First-principles data

Task: estimate the DFT-LDA result for Al3MnY3Si2 (#189) (remark: not the ground state).
Answer: DOS near EF (about ±0.2 eV) 0.611 states/eV per atom, spin polarisation in the vicinity of the Fermi level -62.18 % and largest single-site spin moment (m_max) 2.006 μ_B

Q: What does PET-OMat-S (machine-learned potential) give for Ag3Y3Si2Ge (#189)?
A: The formation energy from the elements is -0.63 eV/atom.

Task: estimate the GGA-PBEsol result for ScAg8Zn4 (C2/m).
Answer: DOS near EF (about ±0.4 eV) 0.435 states/eV per atom

Q: What does GGA-PBEsol give for the Cl(S) defect in ordered Mg0.25Zn0.75S (#215) (substituted fraction x = 1/16)?
A: The substitutional energy is 1.54 eV.

Q: What does r2SCAN meta-GGA give for the Sn(Sb)^{0} defect (site 1 of 2) in Sn5AuSb4 (#139) (30-atom simulation cell)?
A: The average outward displacement of the defect's nearest neighbors is 0.000 Å and the greatest distance moved by any host atom is 0.032 Å.

Task: estimate the HSE06 hybrid DFT result for the Rh(Cu) defect in hexagonal beta-CuCNS (substituted fraction x = 1/8) (remark: doubtful: it includes the strain energy of another functional's geometry).
Answer: substitutional energy 2.30 eV

Q: What does HSE06 hybrid DFT give for the O(C) defect in Al2Nb3C (#213) (substituted fraction x = 1/4) (remark: doubtful: it includes the strain energy of another functional's geometry)?
A: The substitutional energy is -2.41 eV.

Task: estimate the GGA-PBEsol result for an InAuHf(11-20) slab (#187) (slab thickness = 9.3 Å) (remark: doubtful).
Answer: DOS near EF (about ±0.2 eV) 0.729 states/eV per atom

Q: What does r2SCAN meta-GGA give for Zr substituting for Y in Ba2YOsO6 (Fm-3m) (1 in 4) (remark: not the ground state; doubtful: differences from other cells or methods may come from unequal k-meshes, smearings or other settings)?
A: The largest single-site spin moment (m_max) is 1.357 μ_B.

Task: estimate the r2SCAN-L result for the Be(Al) defect (site 1 of 2) in D022 Al3Nb (#139) (doped with 16.7% beryllium).
Answer: DOS near EF (about ±0.4 eV) 0.319 states/eV per atom

Q: What does HSE06 hybrid DFT give for Mg2Pb2SnSe2Te3 (#44)?
A: The mean Sn–neighbor distance (6 nearest neighbors) is 3.100 Å.

Q: What does GGA-PBEsol give for the (100) surface of FeAsO4 (Pmn21) (8.7 Å film) (remark: not the ground state)?
A: The surface energy is 0.57 J/m^2.

Task: estimate the HSE06 hybrid DFT result for the Cd(Al) defect (site 1 of 2) in Al2Zn3Se6 (#146) (substituted fraction x = 1/8).
Answer: theoretical largest energy gap near the Fermi level 2.770 eV and theoretical gap between the highest occupied and lowest unoccupied levels 0.000 eV

Q: What does HISS give for a MgBa2S2I2(1 0 0) slab (#139) (slab thickness = 9.9 Å)?
A: The ionisation energy is 5.96 eV.

Q: What does GGA-PBEsol give for WHfSi2C4 (#8)?
A: The cell parameter a is 5.528 Å, the unit cell dimension b is 3.190 Å, the lattice parameter c is 11.03 Å, the crystal density is 7.965 g/cm3, the average nearest-neighbor distance is 1.947 Å and the mean Hf–neighbor distance (4 nearest neighbors) is 2.126 Å.

Q: What does PBEsol+DMFT give for GaMnGe (#129)?
A: The largest long-lived d-shell local moment in the paramagnetic state is 1.840 μ_B and the maximum short-time (τ = 0) d-shell moment is 2.530 μ_B.